DFT results

V9Te8 (P1, no. 1) | r2SCAN | splitting between the top valence band and the next same-spin band: 0.01 eV
RbCmSe2 (R-3m, no. 166) | r2SCAN+rVV10 | splitting between the top valence band and the next same-spin band: 0.00 eV
Na4Y3MoO8 (R-3m, no. 166) | r2SCAN+U | splitting between the top valence band and the next same-spin band: 0.12 eV
HgRu(SO4)2 (P-1, no. 2) | r2SCAN | splitting between the top valence band and the next same-spin band: 0.04 eV
Cr3(PO4)2 (chromium(II) phosphate) (P2_1/c, no. 14) | r2SCAN+U | splitting between the top valence band and the next same-spin band: 0.00 eV
Rb2KU2O7 (Cmcm) | r2SCAN+U | splitting between the top valence band and the next same-spin band: 0.00 eV | energy spacing ΔE between the α- and β-spin valence-band tops: 0.91 eV